DFT results

When CH₂CCO adsorbed on the Rh(111) surface is calculated with rev-vdW-DF2, the shortest bond from adsorbate C to surface Rh is 2.03 Å, the C-H bond length within the adsorbate is 1.10 Å, the longest C-C bond length within the adsorbate is 1.46 Å and the C-O bond length within the adsorbate is 1.21 Å.